Calculated properties

| crystal | symmetry | functional | result |
|---|---|---|---|
| rhombohedral SrSnF6 | R-3m | DFT-r2SCAN | closest Sn–F contact distance 1.97 Å; closest Sr–F contact distance 2.66 Å |
| orthorhombic Tl4CrI6 | Cccm | r²SCAN+U+rVV10 | closest Cr–I contact distance 2.75 Å; closest Tl–I contact distance 3.39 Å |
| tetragonal ordered Rb0.5K0.5Au2As | I-4 | r²SCAN+rVV10 | closest Au–As contact distance 2.43 Å; closest K–Au contact distance 3.59 Å; closest Rb–Au contact distance 3.61 Å |
| monoclinic Sr2Ca3Ge4 | P21/c | DFT-r2SCAN | distance between nearest germanium atoms 2.52 Å; closest Ca–Ge contact distance 3.06 Å; closest Sr–Ge contact distance 3.23 Å |
| orthorhombic ScMgAl2 | Cmcm | DFT-r2SCAN | closest Mg–Al contact distance 2.90 Å; closest Sc–Al contact distance 2.93 Å |
| monoclinic Cu6Zn2Al | C2/m | DFT-r2SCAN | closest Cu–Zn contact distance 2.49 Å; distance between nearest copper atoms 2.50 Å; closest Cu–Al contact distance 2.56 Å |
| RbPuSnBr6 | P1 | r²SCAN+rVV10 | closest Pu–Br contact distance 2.84 Å; closest Sn–Br contact distance 2.86 Å; closest Rb–Br contact distance 3.33 Å |
| AgAuSe | Cc | r²SCAN+rVV10 | closest Au–Se contact distance 2.43 Å; closest Ag–Se contact distance 2.56 Å |
| monoclinic PbIn2Br4 | C2/m | r²SCAN+rVV10 | closest Pb–Br contact distance 3.02 Å; closest In–Br contact distance 3.16 Å |
| triclinic C15H15NO6S | P-1 | r²SCAN+rVV10 | closest H–N contact distance 1.02 Å; closest C–H contact distance 1.08 Å; closest C–O contact distance 1.22 Å; distance between nearest carbon atoms 1.35 Å; closest O–S contact distance 1.43 Å |
| monoclinic Fe3Ni6Ge | P21/m | DFT-r2SCAN | closest Ni–Ge contact distance 2.39 Å; distance between nearest nickel atoms 2.41 Å; closest Fe–Ni contact distance 2.45 Å |
| tetragonal CuGaAlO4 | P4122 | r²SCAN+U | closest Ga–O contact distance 1.84 Å; closest Al–O contact distance 1.85 Å; closest Cu–O contact distance 1.97 Å |
| tetragonal Cs2NaBrF6 | I4/mmm | DFT-r2SCAN | closest Br–F contact distance 1.91 Å; closest Na–F contact distance 2.18 Å; closest Cs–F contact distance 3.03 Å |
| triclinic C13H10CdFNO5 | P-1 | r²SCAN+rVV10 | closest H–O contact distance 0.98 Å; closest H–C contact distance 1.08 Å; closest C–O contact distance 1.26 Å; closest N–C contact distance 1.33 Å; closest C–F contact distance 1.35 Å; distance between nearest carbon atoms 1.38 Å |
| monoclinic C5H5ClN2 | P21/c | r²SCAN+rVV10 | closest H–N contact distance 1.01 Å; closest C–H contact distance 1.08 Å; closest C–N contact distance 1.34 Å; distance between nearest carbon atoms 1.37 Å; closest C–Cl contact distance 1.73 Å |
| tetragonal LaCoC2 | P41 | DFT-r2SCAN | distance between nearest carbon atoms 1.36 Å; closest Co–C contact distance 1.95 Å; closest La–C contact distance 2.74 Å |
| hexagonal Ti4CuAuN2 | P-6m2 | DFT-r2SCAN | closest Ti–N contact distance 2.07 Å; closest Ti–Cu contact distance 2.71 Å; closest Ti–Au contact distance 2.84 Å |
| hexagonal Mg14ZnSn | P-6m2 | DFT-r2SCAN | closest Mg–Zn contact distance 3.08 Å; distance between nearest magnesium atoms 3.09 Å; closest Mg–Sn contact distance 3.14 Å |
| orthorhombic Ti2Pt3Al | Cmmm | DFT-r2SCAN | closest Pt–Al contact distance 2.67 Å; closest Ti–Pt contact distance 2.67 Å |
| monoclinic CoInCrS3 | P21/m | DFT-r2SCAN | closest Co–S contact distance 2.21 Å; closest Cr–S contact distance 2.39 Å; closest In–S contact distance 2.96 Å |
| tetragonal Mg2Pd2Sn | P4/mbm | DFT-r2SCAN | closest Mg–Pd contact distance 2.70 Å; closest Pd–Sn contact distance 2.81 Å |
| CaPd4In2Al | R-3m | DFT-r2SCAN | closest Pd–Al contact distance 2.45 Å; closest Pd–In contact distance 2.68 Å; closest Ca–Pd contact distance 3.06 Å |
| orthorhombic V5Sb | Cmmm | DFT-r2SCAN | distance between nearest vanadium atoms 2.57 Å; closest V–Sb contact distance 2.69 Å |
| orthorhombic Zr6Ru5Ir | Immm | DFT-r2SCAN | closest Zr–Ru contact distance 2.82 Å; closest Zr–Ir contact distance 2.84 Å |